{"compound": "ZrAuAg2", "space_group": "I-4m2", "method": "r2SCAN+SOC", "enthalpy of formation [eV/atom]": -0.24}
{"compound": "NaBaLaWO6", "space_group": "F-43m", "method": "WC", "remark": "doubtful: it includes the strain energy of another functional's geometry", "enthalpy of formation [eV/atom]": -2.72}
{"compound": "Sc2B", "space_group": "P-3m1", "method": "rVV10", "enthalpy of formation [eV/atom]": 0.03}
{"compound": "W3VC2Si2", "space_group": "No. 156", "method": "HSE06 hybrid DFT", "remark": "doubtful: it includes the strain energy of another functional's geometry", "enthalpy of formation [eV/atom]": -0.09}
{"compound": "Sn8S3SeTe4", "space_group": "No. 166", "method": "HSE06 hybrid DFT", "remark": "doubtful: it includes the strain energy of another functional's geometry", "enthalpy of formation [eV/atom]": -0.29}
{"compound": "Zr2TaRh", "space_group": "P4/mmm", "method": "r2SCAN meta-GGA", "enthalpy of formation [eV/atom]": -0.39}
{"compound": "MgZn5Te6", "space_group": "No. 156", "method": "r2SCAN meta-GGA", "enthalpy of formation [eV/atom]": -0.63}
{"compound": "Al4BAs5", "space_group": "No. 160", "method": "LAK", "remark": "doubtful: it includes the strain energy of another functional's geometry", "enthalpy of formation [eV/atom]": -0.34}
{"compound": "Ti3Ni", "space_group": "P4/mmm", "method": "DFT-LDA", "remark": "doubtful: it includes the strain energy of another functional's geometry", "enthalpy of formation [eV/atom]": -0.21}
{"compound": "PtCu3Ag2", "space_group": "P-3m1", "method": "MACE-MPA-0 (machine-learned potential)", "enthalpy of formation [eV/atom]": 0.03}
{"compound": "Ba2TlVO6", "space_group": "No. 225", "method": "r2SCAN meta-GGA", "enthalpy of formation [eV/atom]": -2.45}
{"compound": "Sn2Ge7CSi2", "space_group": "No. 1", "method": "DFT (PBEsol)", "enthalpy of formation [eV/atom]": 0.20}
{"compound": "Ti2PdAu3", "space_group": "P4mm", "method": "r2SCAN meta-GGA", "enthalpy of formation [eV/atom]": -0.56}
{"compound": "NbRuMo2", "space_group": "No. 44", "method": "PET-OMAD-S (machine-learned potential)", "enthalpy of formation [eV/atom]": 0.00}
{"compound": "ordered Hf0.5Zr0.5S2", "space_group": "No. 15", "method": "r2SCAN meta-GGA", "remark": "doubtful: it includes the strain energy of another functional's geometry", "enthalpy of formation [eV/atom]": -1.82}
{"compound": "Zr8AlGa", "space_group": "P4/m", "method": "PET-OMat-S (machine-learned potential)", "enthalpy of formation [eV/atom]": -0.20}
{"compound": "Fr2MoOCl5", "space_group": "I4mm", "method": "TPSS", "remark": "doubtful: it includes the strain energy of another functional's geometry", "enthalpy of formation [eV/atom]": -1.62}
{"compound": "ZrCu2Cd", "space_group": "No. 225", "method": "PET-OMAD-S (machine-learned potential)", "enthalpy of formation [eV/atom]": -0.19}
{"compound": "CsAlTe2", "space_group": "No. 40", "method": "r2SCAN meta-GGA", "enthalpy of formation [eV/atom]": -0.99}
{"compound": "Zr3Co6AlIn2", "space_group": "No. 71", "method": "DFT (PBEsol)", "enthalpy of formation [eV/atom]": -0.38}
{"compound": "Ca2AgIn", "space_group": "No. 123", "method": "PET-MAD-S 1.6 (machine-learned potential)", "enthalpy of formation [eV/atom]": -0.43}
{"compound": "CuGaSeS", "space_group": "Cc", "method": "DFT (PBEsol)", "enthalpy of formation [eV/atom]": -0.54}
{"compound": "Pt3Cd", "space_group": "No. 65", "method": "rev-vdW-DF2", "enthalpy of formation [eV/atom]": -0.19}
{"compound": "MgZrRhAl", "space_group": "No. 216", "method": "r2SCAN meta-GGA", "enthalpy of formation [eV/atom]": -0.65}